At the r2SCAN+D4 level, TeSe (C2) (remark: doubtful: it includes the strain energy of another functional's geometry) shows an enthalpy of mixing ΔH_mix with respect to pure P3121 tellurium and P3121 selenium of -22.10 meV per atom.